crystal  symmetry  system  theory  surface energy γ [J/m2]
hexagonal RbHf5N6  P6_3/mmc, no. 194  (0001) slab  DFT (r2SCAN)  0.22
rhombohedral copper monotelluride (CuTe)  R-3m, no. 166  (10-11) slab  r²SCAN+D4  0.31